Computed values

According to r²SCAN, Mg$_{30}$CdZnO$_{32}$ (#123) has a D$_{calc}$ of 3.90 g/cc, a formation energy ΔE$_{cp}$ relative to the most competing phases of 17 meV/atom and a cohesive energy of the solid of 5.12 eV/atom.
According to r²SCAN, Na$_{3}$BP$_{2}$ (#14) has a r2SCAN phonon thermal conductivity in the a direction at 300 K from Boltzmann transport theory of 0.93 W/m·K, a κ$_{ph}$(300 K) parallel to b from the Peierls–Boltzmann equation at the r²SCAN level of 0.87 W/m·K, a κ$_{ph}$ ∥ c (300 K, BTE, r2SCAN) of 1.18 W/m·K, a phonon MFP at 50% of cumulative κ$_{L}$ at 300 K from the Boltzmann transport equation with r2SCAN of 9.2 nm, a r2SCAN-BTE orientationally averaged lattice thermal conductivity at 300 K in the isotopically pure limit of 1.00 W/m·K and a 4ph scattering rate Γ$_{4ph}$ normalised by the total rate for heat-carrying modes at 300 K (BTE with r2SCAN force constants) of 22.8 %.
According to DD-RSH-CAM with spin-orbit coupling, KCu$_{2}$VSe$_{4}$ (#40) has a calculated excess of the smallest direct bandgap over the fundamental bandgap at the DD-RSH-CAM level of 0.02 eV.
At the HSE level, ZrTe$_{2}$O$_{8}$ (#15) shows a calculated smallest direct band-gap energy E$_{g}$,dir of 3.45 eV.
At the r2SCAN+U with the gap of G0W0 from r2SCAN, with independent particles level, Cr2Ta2O11 (P21/m) (gap: G0W0, wavelength: 193, period: 100, width: 30, height: 150) shows a film n at 193 nm of 2.27 and a thin-film extinction coefficient (k) at λ = 193 nm of 1.36.
At the r²SCAN level, Hf$_{6}$In$_{2}$N (#225) shows a B$_{0}$ of 135 GPa.
According to r2SCAN+rVV10, Hg$_{3}$HfTe$_{2}$Cl$_{6}$ (#14) has a shear elastic modulus of 9 GPa and a modulus of elasticity in tension of 23 GPa.
At the phonons alone in r2SCAN, at 300 K level, CaNi6Si4 (P-6m2) shows an electron λ$_{mfp}$ (300 K, r2SCAN) of 7.2 nm.
According to r2SCAN with independent particles and HSE06's gap, where absorption reaches 1 per μm, Cu$_{2}$BeGeS$_{4}$ (#82) (gap: HSE06, wavelength: 589, thickness: 500) (remark: by direct transitions alone, 0.24 eV above the indirect gap) has a photon energy at α = 1 × 10⁴ cm⁻¹ of 2.59 eV.
According to Boltzmann equation in r2SCAN, YSc(BO3)2 (R-3) has a r2SCAN BTE coherent share of κ$_{lat}$ at 300 K of 4.02 %, a ratio of maximum to minimum directional lattice thermal conductivity at 300 K from the Boltzmann transport equation with the r2SCAN functional of 1.23, a lowest directional κ$_{L}$ at 300 K (r2SCAN, phonon BTE) of 7.61 W/m·K, a mode-averaged phonon linewidth normalized by frequency at 300 K with the r2SCAN meta-GGA of 1.7 % and an average lattice thermal conductivity at 300 K from the Boltzmann transport equation with r2SCAN of 8.75 W/m·K.
According to Eliashberg theory (on r2SCAN's linear response, with PBEsol's spin-orbit correction), Na$_{12}$Hg (#204) has a Sommerfeld coefficient γ (r2SCAN, SOC-corrected where applicable) of 17.85 mJ/(mol K²), a superconducting transition temperature from anisotropic Eliashberg theory in r2SCAN, including any correction for spin-orbit coupling of 0.0 K, an electron-phonon coupling constant λ of 0.30, a r2SCAN-based isotropic Migdal–Eliashberg critical temperature corrected for spin-orbit interaction where applicable of 0.0 K, a product λ⟨ω²⟩ of EPC constant and mean square phonon frequency in r2SCAN, with any SOC correction of 28 meV² and a logarithmic average phonon frequency ω$_{log}$ of 5.93 meV.
At the Boltzmann equation in r2SCAN level, BaCu$_{2}$O$_{2}$ (#141) shows a r2SCAN BTE coherent share of κ$_{lat}$ at 300 K of 10.76 %, a ratio of maximum to minimum directional lattice thermal conductivity at 300 K from the Boltzmann transport equation with the r2SCAN functional of 1.41, a minimum over directions of the r2SCAN lattice thermal conductivity (LTC) at 300 K of 2.28 W/m·K, an average phonon linewidth-to-frequency ratio at 300 K from the Boltzmann transport equation with r2SCAN of 4.14 % and an average lattice thermal conductivity at 300 K from the Boltzmann transport equation with r2SCAN of 2.90 W/m·K.
According to Eliashberg theory (on r2SCAN's linear response, with PBEsol's spin-orbit correction), Hf$_{2}$Zr$_{2}$O (#12) (spin-orbit: if heavy) has a superconducting transition temperature from isotropic Eliashberg theory of 0.0 K, a superconducting transition temperature from anisotropic Eliashberg theory in r2SCAN, including any correction for spin-orbit coupling of 0.0 K, an electron-phonon coupling constant λ of 0.33, a logarithmic average phonon frequency ω$_{log}$ in r2SCAN, including any spin-orbit correction of 14.5 meV, a Sommerfeld coefficient γ (r2SCAN, SOC-corrected where applicable) of 6.28 mJ/(mol K²) and a product λ⟨ω²⟩ of EPC constant and mean square phonon frequency in r2SCAN, with any SOC correction of 118 meV².
According to r²SCAN, CaNi$_{5}$Si$_{2}$ (#71) has a product λ⟨ω²⟩ of EPC constant and mean square phonon frequency in r2SCAN, with any SOC correction of 176 meV², a logarithmic average phonon frequency ω$_{log}$ in r2SCAN, including any spin-orbit correction of 19.1 meV and a defect-free depairing current density j$_{dp}$ of 0.00 MA/cm².
According to r²SCAN, the (103) face of ThCr2Si2-type LaCo$_{2}$Si$_{2}$ (#139) has an E$_{surf}$ of 1.40 J/m².
At the r2SCAN+rVV10 level, MgZnSe$_{2}$ (#31) shows a net spin moment of 0.00 μB/atom.